| compound | space group | case | theory | remark | result |
|---|---|---|---|---|---|
| AlCoO3 | R-3, no. 148 | cell parameters taken from TiAlO3 | HSE06 | - | computed VBM–CBM gap 4.06 eV |
| ordered HgSe0.5Te0.5 | P3m1, no. 156 | cell parameters taken from Cd2SeTe | PBEsol | without LO-TO splitting | highest Γ-point phonon frequency 173 1/cm |
| Si5CGe4 | I-4m2, no. 119 | 12 GPa | HSE06 | - | mean atomic volume 17.0 A^3/atom |
| TaLaGe | P4/nmm, no. 129 | - | PBEsol | - | electrical resistivity at 300 K 41.8 uOhm cm |